Simulation summary

Cl4InNa (space group P3m1, #156) by PBE+D3(BJ) → lowest optical phonon at the zone centre (negative if imaginary) 49.02 cm⁻¹
BaEuZr2O6 (space group P4/mmm) by PET-OMat-S (machine-learned potential) → volume 14.8 Å³ per atom
AlLa2LuO6 (space group R-3, #148), -0.75% biaxial strain in the (0001) plane by PBE → energy relative to the unstrained cell 1.597 meV/atom, mean in-plane stress, positive in tension -2.434 GPa
zincblende CSn, +1.6% uniaxial strain along [110], other dimensions held by PBEsol+D3(BJ) → energy relative to the unstrained cell 3.127 meV/atom, uniaxial stress, positive in tension 4.361 GPa